Computed values

## HfSn2GeO8 (Immm)
GGA-PBEsol results
isotropic aggregate V_S: 3.556 km s⁻¹
Θ_D (elastic): 522.3 K

## PbMgZn₂Se₂Te₂ (Cm)
GGA-PBEsol results
isotropic aggregate V_S: 1.683 km s⁻¹
Θ_D (elastic): 188.6 K

## Cs₃KAg₂Sb₂ (Pm)
Hartree-Fock results
isotropic aggregate V_S: 1.054 km s⁻¹
Θ_D (elastic): 96.55 K

## Ca₃YAu₄Li₄ (Cm)
PET-MAD-S 1.6 (machine-learned potential) results
isotropic aggregate V_S: 1.444 km s⁻¹
Θ_D (elastic): 173.2 K

## Cd₃ZnSe₃Te (Cm)
GGA-PBEsol results
isotropic aggregate V_S: 1.701 km s⁻¹
Θ_D (elastic): 187.6 K

## CaPbF4 (P4/mmm)
GGA-PBEsol results
isotropic aggregate V_S: 2.294 km s⁻¹
Θ_D (elastic): 309.5 K

## PbLaZnNbO₆ (R3)
GGA-PBEsol results
isotropic aggregate V_S: 2.459 km s⁻¹
Θ_D (elastic): 350.0 K

## MgIn₂Se₂S₂ (P1)
PET-MAD-S 1.6 (machine-learned potential) results
isotropic aggregate V_S: 1.988 km s⁻¹
Θ_D (elastic): 219.3 K

## CaAgI2Br (C2)
HSE results
isotropic aggregate V_S: 1.160 km s⁻¹
Θ_D (elastic): 119.4 K

## GaBiTeSe (Cm)
GGA-PBEsol results
isotropic aggregate V_S: 1.870 km s⁻¹
Θ_D (elastic): 204.4 K

## Cr₄Ir₃Rh (I4/mmm)
HSE results
isotropic aggregate V_S: 3.745 km s⁻¹
Θ_D (elastic): 531.5 K

## Co2Ag3 (R-3m)
GGA-PBEsol results
isotropic aggregate V_S: 2.271 km s⁻¹
Θ_D (elastic): 312.5 K